First-principles data

We ran rev-vdW-DF2 on the reaction cyclo[C(CHCH)CHCHCHCH]* → CHCHCHCHCCHCH* on Rh(100) (remark: this method missed its lab check) and found that its activation energy from the adsorbed reactant is 1.03 eV.